First-principles data

With r2SCAN ΔSCF, we obtain for Bi on Si's site next to Se on Si's site in diamond cubic Si (Fd-3m) (charge +1, atom: Se with 3 Si at 2.41 Å and 1 Bi at 3.21 Å, part of the defect) (remark: such values missed their lab check, which had only other elements; one k-point can split like atoms by about 0.3 eV) an initial-state contribution to the Se 3d core-level shift relative to substitutional Se on the Si site in charge state 0 of -0.03 eV.